1. ordered Cd0.8Zn0.2O (space group R3m, No. 160), external pressure of 8 GPa: r2SCAN meta-GGA lattice constant a 3.402 Å, c-axis lattice parameter 43.54 Å, mass density 6.792 g/cm³, average nearest-neighbor distance ⟨dNN⟩ 2.080 Å